Simulation summary

1. β-Si3N4 (P63/m), O substituting for N (site 2 of 2), 1 in 16: r2SCAN+rVV10 (remark: doubtful) total spin magnetic moment of the cell 0.107 Bohr magnetons, maximum site-projected spin moment 0.011 Bohr magnetons